| Compound | Space group | System | Functional | Remark | Total spin magnetic moment of the cell [Bohr magnetons] | Maximum spin magnetic moment on a single atom [Bohr magnetons] | observed |
|---|---|---|---|---|---|---|---|
| wurtzite gallium monoarsenide | - | Hf atom occupying a Ga lattice site (Hf_Ga), 4.17% Hf-doped | DFT (PBEsol) | doubtful | 0.490 | 0.123 | - |
| CaFeTeO6 | P312 | neutral O interstitial, 27-atom cell | DFT-LDA | - | 8.001 | 1.790 | - |
| H4Pb2CuO4Cl2 | P4mm | S substituting for Cl (1-fold site), 1 in 4 | r2SCAN meta-GGA | - | 3 | 0.808 | - |
| Sn3O4 (tritin tetraoxide) | P2_1/c, No. 14 | Ir atom occupying a Sn lattice site (Ir_Sn) (6-fold site), site fraction 1/12 | r2SCAN meta-GGA | - | 1 | 0.554 | - |
| ZrSn2S3Se3 | P3m1, No. 156 | P atom occupying a S lattice site (P_S) (site 3 of 3), site fraction 1/12 | r2SCAN meta-GGA | - | 1 | 0.415 | - |
| BaPdI4O12 | P1 | Sn substituting for I (site 3 of 4), 25% Sn | DFT (PBEsol) | - | 1 | 0.396 | - |
| MgCdS2 | P3m1, No. 156 | neutral vacant Mg site (Va_Mg) (site 1 of 3), periodic cell with 48 atoms | r2SCAN meta-GGA | - | 2 | 0.467 | - |
| PbFCl-type europium oxide chloride | P4/nmm, No. 129 | neutral Eu self-interstitial (Eu_i), periodic cell with 24 atoms | HSE06 hybrid DFT | - | 57 | 6.706 | - |
| SrCuF4 | I4/mcm, No. 140 | Cl atom occupying a F lattice site (Cl_F), site fraction 1/16 | PBEsol+D3(BJ) | doubtful | 2 | 0.701 | - |
| monoclinic InVO4 | C2/m | Pb substituting for In (site 1 of 2), 1 in 4 | revTPSS | - | 0.999 | 0.254 | - |
| MnAl (manganese aluminum) | Pm-3m, No. 221 | - | HSE06 hybrid DFT | - | 53.05 | 3.467 | MnAl (τ, P4/mmm): ordered moment = 1.94 μB (for Mn) |
| Mg4STe3 | Pmm2, No. 25 | neutral vacant Mg site (Va_Mg) (next to 4 Te), periodic cell with 32 atoms | DFT (PBEsol) | doubtful: the moment doesn't fit the electron count, so bands are partly filled on this k-mesh | 1.775 | 0.232 | - |
| KNaBi2Ti4O12 | Amm2, No. 38 | Ge atom occupying a Bi lattice site (Ge_Bi) (site 2 of 2), site fraction 1/4 | TASK | - | 1 | 0.417 | - |
| MgZn6S7 | R3m | As substituting for S (site 7 of 7), 1 in 21 | r2SCAN meta-GGA | - | 1 | 0.374 | - |
| RbKS | Pnma, No. 62 | As atom occupying a S lattice site (As_S), site fraction 1/8 | r2SCAN meta-GGA | - | 1 | 0.664 | - |
| Sr2ScRuO6 | C2/m, No. 12 | neutral O self-interstitial (O_i), periodic cell with 30 atoms | r2SCAN+D3(BJ) | not the ground state | 9 | 1.724 | - |